DFT results

[PBE+D3(BJ)] Sn2S3Se (space group No. 8), P = 1.5 GPa (remark: doubtful): electron band mass = 0.29 m_e
[r²SCAN] monoclinic Na2CO3: electron band mass = 0.61 m_e
[mBJ] YGa2BN4 (space group No. 6): electron band mass = 0.31 m_e
[rSCAN] Sb6Se2Te7 (space group No. 12): electron band mass = 0.13 m_e
[SCAN] TiGeO4 (space group No. 30), same cell size and shape as SnGeO4: electron band mass = 1.29 m_e
[PBEsol] NaLaSn2O6 (space group No. 123): electron band mass = 0.22 m_e
[r²SCAN] Pb2CuTeO6 (space group No. 87), ε_biax = -1% in the (001) plane (remark: doubtful): electron band mass = 1.81 m_e
[mBJ] SnSiO4 (space group C2), +1.2% biaxial strain in the (010) plane: electron band mass = 0.90 m_e
[LAK] Sn5MgO6 (space group P4mm), +1.6% biaxial strain in the (001) plane: electron band mass = 0.38 m_e
[r2SCAN+D3(BJ)] CdZnCl2Br2 (space group No. 8), ε_biax = +3% in the (100) plane: electron band mass = 0.33 m_e
[LAK] Sc3AlO6 (space group R-3), on the lattice of AlIn3O6: electron band mass = 2.73 m_e
[PW91] Mg3Zn5O8 (space group No. 156), strained +1.5% in shear between [11-20] and [0001]: electron band mass = 0.24 m_e
[r²SCAN] B2O3 (space group No. 167), ε_biax = +2% in the (0001) plane: electron band mass = 0.64 m_e
[GLLB-SC] cubic PbHfO3, P = 3 GPa: electron band mass = 0.33 m_e
[PBE] GeBi3SbTe7 (space group No. 156): electron band mass = 0.11 m_e
[PBE] NaGe3P3 (space group No. 26), ε_biax = -1% in the (001) plane: electron band mass = 0.39 m_e
[PBEsol] ZrSn3C4 (space group No. 215), under uniaxial strain of +0.5% in the [001] direction: electron band mass = 0.39 m_e
[r²SCAN] cubic KBH4 (space group F-43m), +1% uniaxial strain along [110] (remark: doubtful): electron band mass = 0.65 m_e
[PBE] Li2ZnSnSe4 (space group No. 82), ε_biax = +1% in the (001) plane: electron band mass = 0.26 m_e
[PBE] BaCaZr2O6 (space group No. 123), P = 12 GPa: electron band mass = 0.49 m_e
[LDA] NaNbSe2 (space group No. 194), ε_biax = +2.4% in the (0001) plane: electron band mass = 0.58 m_e
[PBE] Sc2SnSiO7 (space group Cm): electron band mass = 0.65 m_e
[PBE] Ge2Y2Te5 (space group No. 164): electron band mass = 0.19 m_e
[LDA] GaAs: electron band mass = 0.03 m_e [lab value: electron mass = 0.067 m_e (bulk)]